Computed values

compound; symmetry; theory; volume [Å³/atom]
Ag1 F2 Fe1 O1; Pmma, no. 51; r²SCAN+U; 12.1